Simulation summary

- A15 Mo3Si (space group Pm-3n, no. 223): GGA-PBEsol calculated band-gap energy 0.0 eV [observed: band gap 0 eV (a metal, no gap)]
- Zr4Sb3 (space group I-43d, no. 220): r²SCAN+rVV10 calculated band-gap energy 0.0 eV
- BiCrO3 (space group Pnma, no. 62): HSE06 calculated band-gap energy 3.3 eV [observed: BiCrO3 (C2/c): band gap 2.7 eV (approximate value)]
- Al2SiS (space group I-42d, no. 122): an optimally tuned hybrid calculated band-gap energy 1.9 eV
- YInS3 (space group P21/m): HSE06 calculated band-gap energy 3.0 eV
- YO(OH) (space group P21/m): HSE06 calculated band-gap energy 5.8 eV
- BaSrHfSnO6 (space group F-43m, no. 216): an optimally tuned hybrid with spin-orbit coupling calculated band-gap energy 6.6 eV
- NbV2C (space group P63/mmc): r²SCAN calculated band-gap energy 0.0 eV
- Ca8BiTa11O38 (space group P2): r²SCANh calculated band-gap energy 3.6 eV
- MgHgZn2Se4 (space group I-42m, no. 121): r²SCAN+rVV10 calculated band-gap energy 1.4 eV
- CaSn2P2 (space group P63/mmc, no. 194): DD-RSH-CAM with spin-orbit coupling calculated band-gap energy 0.9 eV
- CuHg2AlSe4 (space group I-4): r²SCAN+rVV10 calculated band-gap energy 0.1 eV
- barite-type BaMnO4: HSE06 calculated band-gap energy 1.8 eV
- Ag2ZnSiO4 (space group Pc, no. 7): HSE06 calculated band-gap energy 2.2 eV
- CdAlSbS (space group Pca21, no. 29): HSE06 calculated band-gap energy 1.9 eV
- YbNiH3 (space group Pm-3m): r²SCAN calculated band-gap energy 0.0 eV